Calculated properties

Compound, Space group, Case, Functional, Result
CoZn5O6, "P3m1, trigonal", +1% biaxial strain in the (0001) plane, rigid-ion Morse (force field), "energy relative to the unstrained cell 1.251 meV/atom; mean in-plane stress, positive in tension 1.677 GPa"
PbTi2SnO6, "P4/mmm, tetragonal", at 4.5 GPa, MACE-MPA-0 (machine-learned potential), volume 12.1 Å³ per atom